- intermetallic NbMnCo2 (No. 225): DFT-r2SCAN density 8.32 g/cm³, energy above competing phases -70 meV/atom, cohesive energy 5.01 eV/atom, states at Fermi level 0.48 per eV per atom
- intermetallic Fe2Co3Al (No. 139): DFT-r2SCAN density 7.66 g/cm³, energy above competing phases -4 meV/atom, cohesive energy 4.86 eV/atom, states at Fermi level 0.16 per eV per atom